N₂H₄ adsorbed on the Mo(111) surface | optB88-vdW//rev-vdW-DF2 (remark: the same calculation in rev-vdW-DF2 missed its lab check on binding energies) | harmonic-oscillator adsorption free energy at 10 Pa, 200 °C: -0.20 eV | harmonic-oscillator adsorption free energy at 10 Pa, 300 °C: 0.05 eV | harmonic-oscillator adsorption free energy at 10 Pa, 400 °C: 0.30 eV
CH₃CH(CH₃)CH(CH₃)CH₃ adsorbed on the Ru(0001) surface | r2SCAN+rVV10//rev-vdW-DF2 (remark: the same calculation in rev-vdW-DF2 missed its lab check on binding energies) | harmonic-oscillator adsorption free energy at 10 Pa, 200 °C: 0.24 eV | harmonic-oscillator adsorption free energy at 10 Pa, 300 °C: 0.48 eV | harmonic-oscillator adsorption free energy at 10 Pa, 400 °C: 0.72 eV